Computed values

| Crystal | System | Functional | Remark | ΔE$_{rxn}$ for the ligand-uptake step [eV] |
|---|---|---|---|---|
| clean monoclinic ZrO$_{2}$($\bar{1}$11) surface | reaction Zr(CF3COO)3* + CF3COOH(g) → Zr(CF3COO)4* + H* (on O) at a top Zr atom (originally bonded to 6 O), lateral cell area of 1.33 nm² | RPBE//r²SCAN+rVV10 | not checked against measurements; a state may be metastable | 0.41 |